LDA + Kubo-Greenwood on PBEsol geometries predicts that disorder due to antisite defects in AlNi3 (Pm-3m, no. 221) (chemical long-range order 0.74 (1 ordered, 0 random), started with aligned moments, static atoms, averaged over all directions) (remark: not checked against measurements; spin-orbit coupling, which is left out, would probably raise it; functionals differ widely on it; any ferromagnetism of this host is weak, and may not be real) has a spin-resolved residual resistivity for spin aligned with the starting magnetization of 140 micro-ohm cm and a single-spin-channel residual resistivity ρ0 (spin antiparallel to the initial magnetisation) of 160 micro-ohm cm. PBEsol + Kubo-Greenwood predicts that N atoms randomly occupying interstitial sites in Co (P6_3/mmc, no. 194) (c = 12.0/100 per lattice site, FM starting guess, static ions, averaged over current directions) (remark: not checked against measurements; functionals differ widely on it) has a spin-resolved residual resistivity for spin aligned with the starting magnetization of 160 micro-ohm cm and a single-spin-channel residual resistivity ρ0 (spin antiparallel to the initial magnetisation) of 150 micro-ohm cm.